DFT-PBEsol gives tetragonal ordered Ga<sub>0.8</sub>Al<sub>0.2</sub>P<sub>0.8</sub>As<sub>0.2</sub> (space group I-4m2) a cell volume per atom of 20.7 A^3/atom.